Calculated properties

6-layer stack of BN in Ab Bc Ca Bc Ab Bc stacking, stacking sequence read from the bottom up, capital letters denote anions
functional: HSE06 on r2SCAN+rVV10 geometries
remark: not checked against measurements
theoretical band gap: 5.48 eV

single Ir-for-Ti substitution 4.6 Å deep in the Si/Ti-terminated C54-TiSi2(131) slab, lattice parameters a < b < c
functional: rev-vdW-DF2
signed vertical distance of Ir above the clean slab's top atoms: -4.61 Å
distance of Ir from the ideal lattice position: 0.02 Å
Ir–Si nearest-neighbour distance: 2.54 Å
Bader charge on Ir: -1.21 e
maximum displacement of the host atoms: 0.25 Å

supported Co_2 cluster on bare m-ZrO2(-111), most stable cluster geometry obtained, surface reaction not included
functional: HSE06+D3(BJ)//r2SCAN+rVV10
remark: the same calculation in r2SCAN+rVV10 missed its lab check; rests on an intact structure that is metastable against reacting with the surface
island binding energy per atom with respect to well-separated adatoms (> 0 if bound): 0.61 eV
dissociation energy for loss of one atom as an isolated adatom: 1.21 eV

gaseous MnCp(CO)(N2), name: carbonyl(cyclopentadienyl)(dinitrogen)manganese
functional: ωB97M-V//ωB97X-D3(BJ)
remark: spin-contaminated
Mn 3d contribution to the orbital occupied by the extra electron at the optimized anion geometry: 38 %
N 2p contribution to the orbital occupied by the extra electron at the optimized anion geometry: 38 %
C 2p contribution to the orbital occupied by the extra electron at the optimized anion geometry: 15 %
O 2p contribution to the orbital occupied by the extra electron at the optimized anion geometry: 4 %
residual weight of the relaxed anion's extra-electron orbital after projecting out the occupied free-atom shells: 5 %
r_rms of the extra electron's orbital in the relaxed anion: 1.9 Å

ferroelectric orthorhombic hafnium oxide, lanthanum replacing hafnium, charge +2, spin 3/2, about C1 symmetry, nucleus: O with 3 Hf at 2.14 to 2.27 Å and 1 O at 2.29 Å, with the most spin
functional: DFT-HSE06
remark: a lower, rearranged state exists; the ground state is unsure; the defect's images may have set the spin's place; the electron may be partly the host's own
p contribution to the site's PAW-sphere spin magnetisation: 0.510 electrons

nickel monosilicide (space group Pnma, no. 62), randomly distributed Mo_Ni substitutional defects, 24% of Ni sites, equivalent to 12.0 per 100 total lattice sites
functional: DFT-PBEsol
remark: a cell changed shape, which a film might not allow
atomic RMSD from ideal lattice sites: 0.17 Å
largest eigenvalue of the strain tensor relative to the volume-matched perfect crystal, in any cell, accurate to within 2 points: 9.3 %

reaction Ni(iPr-dad)2(g) + 24 H2O(g) → Ni(s) + 12 CO2(g) + 4 HCN(g) + 38 H2(g), iPr-dad: 1,4-diisopropyl-1,4-diazabutadiene
functional: ωB97M(2) with measured sublimation enthalpies
remark: the same calculation in ωB97M-V missed its lab check
heat of reaction at 298 K (ΔH): 16.82 eV

Al(C2H5)2(dmap) adsorbed on Al/Cu-terminated η2-CuAl(001) (axes b < c < a), dmap: 1-dimethylamino-2-propoxide
functional: rev-vdW-DF2
nearest surface Cu distance from adsorbate Al: 2.40 Å
shortest bond from adsorbate Al to surface Al: 2.72 Å
nearest surface Al distance from adsorbate C: 2.30 Å
nearest surface Al distance from adsorbate O: 1.91 Å
nearest surface Al distance from adsorbate N: 2.20 Å
maximum Al–C bond distance in the adsorbate: 2.14 Å

reaction Ru(Me-amd)2(CO)2* → Ru(CH3NC(CH3)NCH2)(Me-amd)(CO)2* + H* on Ru(0001) precovered with 3.8 NH per nm², 1.59 nm² cell, Me-amd: N,N'-dimethylacetamidinate
functional: rev-vdW-DF2
remark: this method missed its lab check on clean surfaces' barriers; the clean surface was searched harder than the layer
E_TS(covered) − E_TS(clean), both relative to the gas phase: 1.08 eV

amorphous In-Ga oxide (In:Ga = 1:2), Ga atom (bonded to 4 O; 3.05 Å from the defect) at interstitial H (charge -1; as H on metal; nearest metals In at 1.8 Å, In at 1.9 Å, Ga at 2.6 Å, Ga at 3.0 Å and Ga at 3.1 Å)
functional: HSE06 on r2SCAN geometries
remark: such values missed their lab check; a learned potential made the glass; usually not the lowest form at this charge; includes a lasting rearrangement of the glass; the sign means little, as η is near 1
gallium-71 quadrupolar coupling C_Q: 12.0 MHz

Al(C2H5)2Cl adsorbed at the Al-terminated γ-TiAl(110) surface
functional: detailed balance with unit sticking on r2SCAN+rVV10//rev-vdW-DF2
remark: the same calculation in rev-vdW-DF2 missed its lab check on binding energies; some starts fell apart, so it may be short-lived; the slab's lower magnetic state isn't used
log₁₀ of the desorption rate coefficient in s⁻¹ at 200 °C: 0.9

H-decorated V_Ga near the Al2SiO5/GaN(0001) interface, at a depth of 3.5 Å in GaN, measured from interface 1 between its Ga face (0001) and Al2SiO5
functional: DFT-HSE06
remark: one site in one model
integrated spin density in charge state 0: 2 μB
length of the shortest bond formed by the H atom, with N, charge state 0: 1.025 Å
IAO partial charge on H (charge state 0): 0.31 e
largest atomic Hirshfeld spin population, on N, charge state 0: 0.74 μB

Hf(OH)3-NHHf(OH)3 + HF2⁻ reaction in water (Hf–N cleavage, cluster model of an oxidized Hf nitride surface), 3 additional explicit H₂O, etchant at 1 mol L⁻¹, path starting with binding of the new group at the metal center
functional: LC-ωPBE-D3(BJ)/SMD//B3LYP-D4
remark: this method missed its lab check; includes the metal's uptake of water; the metal may hold too few waters; forms with a further bridge, which can be much lower, were left out
ΔG(INT1) at 25 °C relative to separated reactants (scissile bond intact, incoming non-water ligand coordinated to the metal): -203.6 kJ/mol
ΔG of TS2 vs. separated reactants (Hf–F formation, 25 °C): -172.9 kJ/mol
Gibbs free energy of the second intermediate (bond intact, new non-water ligand on the metal) relative to the separated reactants at 25 °C: -247.2 kJ/mol
product-complex free energy at 25 °C, referenced to the free reactants: -300.4 kJ/mol

amorphous indium gallium oxide with an atomic In:Ga ratio of 2:1, O atom (bonded to 2 In and 1 Ga; to 3 In and 1 Ga without the defect; 3.56 Å from the defect) at interstitial H (charge -1; as a hydroxyl; nearest metals Ga at 2.4 Å, In at 2.5 Å, In at 2.6 Å, In at 2.6 Å and In at 2.9 Å)
functional: LAK on r2SCAN geometries
remark: such values missed their lab check; a learned potential made the glass; it may ionize in a larger cell; metals trap two of the electrons, and in HSE06 such forms are almost never as stable as charge +1
¹⁷O C_Q: 3.97 MHz

3C-gallium phosphide, defect pair of magnesium replacing gallium and magnesium replacing gallium, charge -1, spin 1/2, about C2v symmetry, nucleus: P with 2 Ga at 2.30 to 2.31 Å and 2 Mg at 2.49 to 2.50 Å, with the most spin
functional: r2SCAN on HSE06 geometries
remark: probably depends on the cell's size
spin density integrated over the atom's Voronoi cell: 0.250 electrons

Si3Ge (P-4m2) with a substitutional Bi concentration of 1.9×10²⁰/cm³ (0.521% of Si lattice sites), ordered-alloy crystal, periodically repeated neutral dopant, C2v site next to 2 Si and 2 Ge, fixed undoped r2SCAN cell, no spin–orbit coupling
functional: LAK on r2SCAN geometries
remark: the same calculation in HSE06 missed its lab check; another form is close in energy, and other methods may prefer it
optical mass m_opt of the unperturbed host bands filled to the same electron concentration: 0.443 m₀
bare plasma energy for the same number of electrons in the rigid bands of the undoped host: 0.766 eV

(101)-oriented α-cristobalite SiO2 with 4.9 single surface silanol groups per square nanometer, etch step (*O)2(*S)SiF + HF(g) + NH3(g) → (*O)2SiF2 + *SH + NH3(g) (HF breaking the Si-S back bond, with NH3 as the proton's relay; S in place of one of the site's O neighbours), 1.63 nm² surface cell
functional: HSE06-D3(BJ)//r2SCAN+rVV10 with a CCSD(T) cluster correction
remark: not checked against measurements; a proton is already shared or passed in the adsorbed state
coadsorption energy E_coads of both reactant molecules (negative = bound): -1.45 eV

amorphous gallium zinc oxide with an atomic Ga:Zn ratio of 1:5, O atom (bonded to 1 Ga and 3 Zn; 3.33 Å from the defect) at interstitial H (charge +1; as a hydroxyl; nearest metals Ga at 2.5 Å, Zn at 2.6 Å, Zn at 2.9 Å, Zn at 2.9 Å and Zn at 3.0 Å)
functional: HSE06 on r2SCAN geometries
remark: such values missed their lab check; a learned potential made the glass
¹⁷O C_Q: 2.68 MHz

Y2Si2O7 in non-crystalline form, reaction Y-O + NH3 → Y-NH2 + H-O of one molecule with one Y-O bond, single 2.26 Å Y–O bond, a low-TS, low-product choice, attacked Y linked to 8 O, leaving O linked to 1 Si and 2 Y at angles of 98° and 141° to the bond
functional: r2SCAN on r2SCAN+rVV10 geometries
remark: not checked against measurements; a learned potential made the glass; other bonds change too; the search is unsure in glasses with a metal
insertion energy of the intact molecule from the gas phase to a site beside the bond in the empty glass: -0.50 eV

MgZnO2 (Pmc21) with Sb replacing 12.5% of the Zn atoms, i.e. 2.6×10²¹ Sb atoms per cm³, ordered alloy host, neutral periodic dopants, undoped r2SCAN lattice kept, Wyckoff site symmetry m, no SOC
functional: TASK on r2SCAN geometries
remark: not checked against measurements; the host is distorted throughout the cell; another form is close in energy, and other methods may prefer it
E_V(doped) − E_V(undoped) with the host cores aligned: -0.118 eV
Bloch spectral weight of the VB edge: 83 %
Sb-projected weight of the valence-band edge: 0.2 %
energy of the minority-spin valence band edge relative to the majority-spin edge: 0.021 eV

β-Si3N4(0001) covered with NH2 (6.0 nm⁻²) and NH (6.0 nm⁻²), band of the N-H stretch of hydrogen-bonded NH2 bonded to Hf and Si (the higher in wavenumber of 2 such; one mode per cell) at the reacting site after the step N-HfCl(NH2)2* + NH3 → N-Hf(NH2)3* + HCl (earlier: HfCl4 binds at N-H and loses Cl as HCl, then NH3 replaces the grafted group's Cl with NH2, releasing HCl (twice)), cell area 1.5 nm²
functional: r2SCAN+rVV10
remark: not checked against measurements; the product may have lower forms
IR band intensity per simulation cell (electric field along the surface normal): 14 km/mol

silicon–silicon bond cleavage of SiH3–SiH3 by F⁻ in water, modelling silicon, microsolvated by 2 extra waters, 1 mol/L etchant, associative route
functional: ωB97M-V/SMD//B3LYP-D4
remark: this method missed its lab check; rough, as its top isn't a saddle
gas-phase electronic energy term in the Gibbs free energy barrier ΔG‡ at 25 °C: -39.5 kJ/mol
continuum solvation component of the Gibbs free energy barrier at 25 °C: 70.8 kJ/mol
contribution of the zero-point energy change to the free energy of activation at 25 °C: 0.2 kJ/mol
thermal contribution to the activation enthalpy (excluding zero-point energy) at 25 °C: 3.0 kJ/mol
contribution of the entropy of activation to ΔG‡ at 25 °C (−TΔS‡): 36.5 kJ/mol

N2H4* dissociation to NH2NH* + H* on CO/Mo(110) with 7.1 CO species/nm², slab cell with a surface area of 1.12 nm²
functional: optB88-vdW//rev-vdW-DF2
remark: not checked against measurements
ΔE of reaction with adsorbates at infinite separation: -0.76 eV

diamond cubic silicon (space group Fd-3m, no. 227), defect pair of lithium at an interstitial site and a substitutional platinum impurity, charge -1, spin 1, about Cs symmetry, nucleus: Si with 4 Si at 2.35 to 2.36 Å, 3.82 Å from the atom with the most spin, mean of 2 alike
functional: PBEsol on HSE06 geometries
remark: the ground state is unsure; sensitive to the k-mesh
spin density integrated over the atom's Voronoi cell: 0.033 electrons